Calculated properties

formula; space group; system; theory; remark; result
Au₂InGa₂; P6₃/mmc, No. 194; r2SCAN-relaxed structure; r2SCAN; -; "resistivity–mean free path product for transport along a, constant-λ approximation 10.3 ×10⁻¹⁶ Ω m²; ρ₀λ product along c (constant mean free path approximation) 19.5 ×10⁻¹⁶ Ω m²; resistivity-mean free path product ρλ in the constant-λ approximation (from the orientationally averaged conductivity) 12.3 ×10⁻¹⁶ Ω m²"
amorphous MoO3 with 4.1 OH per nm² (a model of molybdenum's native oxide); -; reaction O-H* + HfI4 → O-HfI3* + HI, 1.46 nm² cell; rev-vdW-DF2//r2SCAN+rVV10; "not checked against measurements; one patch of a glass that a learned potential made"; energy of the adsorbed products relative to the separated reactants -1.08 eV
an isolated pair of neutral Sr and Pt atoms; -; lowest electronic state found, the interaction energy over the bare nuclei's repulsion; scalar-relativistic r2SCAN; not checked against measurements; "interatomic screening function at 0.35 Å separation 0.0823; interatomic screening function at 0.4 Å separation 0.0648; interatomic screening function at 0.45 Å separation 0.0513; interatomic screening function at 0.5 Å separation 0.0404; interatomic screening function at 0.6 Å separation 0.0259; interatomic screening function at 0.7 Å separation 0.0175"
the reactant complex of the gas-phase reaction MoOCl4 + SiH(OSiH3)3 → MoH(O)Cl3 + SiCl(OSiH3)3; -; "singlet; second reactant: a molecular model of a hydride; surface modeled: silica"; ωB97X-D3(BJ); -; "d(Si–Cl) for the bond formed by the reaction 3.24 Å; Mayer bond order of the Si–Cl bond formed in the reaction 0.05"
otherwise H-covered Si(001)-2×1; -; band of the Ge-H stretch of GeH bonded to Ge and two Si (one mode per cell) at the reacting site after the step SbH3(g) → SbH2* + H* (at the two atoms of one dimer (bare Ge and bare Ge)), 2.4 nm² cell; PBEsol; the product may have lower forms; vibrational frequency in the harmonic approximation 2002 cm⁻¹
the gas-phase oxidative addition Ru(chd)(CO)2 + SiH2Cl2 → RuH(SiHCl2)(chd)(CO)2; -; chd: 1,3-cyclohexadiene; collision theory for hard spheres 5 Å across; "not checked against measurements; no saddle was found, and the real rate may be far lower; may be far slower at low pressure"; "log10 of an upper limit on the rate constant (cm³ molecule⁻¹ s⁻¹) at 100 °C in the high-pressure limit -9.6; log10 of an upper limit on the rate constant (cm³ molecule⁻¹ s⁻¹) at 200 °C in the high-pressure limit -9.5; log10 of an upper limit on the rate constant (cm³ molecule⁻¹ s⁻¹) at 300 °C in the high-pressure limit -9.5; log10 of an upper limit on the rate constant (cm³ molecule⁻¹ s⁻¹) at 400 °C in the high-pressure limit -9.5"
substitutional N_O defect at the (010) 180° domain wall of Pca2_1 HfO₂; -; with the tetragonal pattern reversed and the polar layers in register, which is locally Pbca, at +1% biaxial strain across the polar axis, charge -1, defect at (0.25, 0.25, 0.25) of the non-polar parent's cell, 4-fold O site, one defect per 53 Å² of wall; r2SCAN on r2SCAN+rVV10 geometries; "not checked against measurements; uncorrected for its images' field, which can attract the wall"; "trapping energy of the defect at the domain wall, positive if attractive 0.029 eV; abs(ΔE) between the two domains 0.000 eV"
wurtzite GaN with 6.25% Zn and 2.08% W on the cation sublattice; -; fully relaxed Ga₄₄Zn₃WN₄₈ supercell, one special quasi-random structure; HSE06; this method missed its lab check; computed band gap (counting any defect levels) 2.57 eV
initially clean amorphous InGaZnO₄ with 0.9 O atoms per nm² each replaced by 2 Cl; -; reaction O(surface) + Cl2(g) → 2 Cl(surface) + 1/2 O2(g), periodic surface cell, 1.16 nm² in area; HSE06//r2SCAN+rVV10; "not checked against measurements; one patch of a glass that a learned potential made"; integral reaction energy at this coverage, averaged from zero coverage -2.16 eV
OH/NH-terminated β-Si₃N₄(0001) (6.0 and 6.0 nm⁻², respectively); -; ordered monolayer of the aminosilane C10H17NSi (O-H* + R-SiMe2(NMe2) → O-SiMe2R* + HNMe2, R = phenyl), surface density 2 molecules per nm², 1 in each cell; rev-vdW-DF2; "this kind of calculation missed its lab check; such tilts were far too large"; tilt angle of the tails relative to the surface normal 57 °
SiH₂(OH)-Ge(SiH₃)₃ cluster model of SiGe at the third transition state of silicon–germanium bond scission by HF₂⁻ in water; -; "3 further explicit waters, etchant at 1 mol/L, associative path; at this point: H transfer"; B3LYP-D4/C-PCM; -; "Si-Ge bond distance (bond to the leaving group) 4.125 Å; absolute value of the imaginary frequency 1430 cm⁻¹"
single Cu adatom on θ-TaN(0001), with a full layer of NH in the places of the next N; -; -; rev-vdW-DF2; "the same calculation in r2SCAN+rVV10 missed its lab check on metal adatoms; an idealized termination"; ΔE_ads from the free atom (negative = exothermic) -1.546 eV